Calculated properties

Calculations on the initial uptake of bis(ethylcyclopentadienyl)ruthenium after the inhibitor trimethoxy(phenyl)silane (100 Pa; a layer with a one-molecule gap in each cell wherever it stays) on clean TiN(100) vs. amorphous Si3N4 (4.3 NH2/nm², 4.3 NH/nm²) (precursor at 10 Pa) with transition-state theory on r2SCAN+rVV10 (no better than guessing on published processes) (remark: this method missed its lab check on sticking probabilities; first steps on ideal surfaces, not a film's selectivity; one patch of a glass that a learned potential made; the limits are for a further step that takes 1 s or no time; the slab has a lower form; this approach missed its lab check on selectivity; uptake on Si3N4 is rough; uptake on TiN(100) is rough) yield a lower limit of log10 of the uptake rate on TiN(100) over that on Si3N4 (350 °C) of 11.4 and a upper limit of log10 of the uptake rate on TiN(100) over that on Si3N4 (350 °C) of 15.0.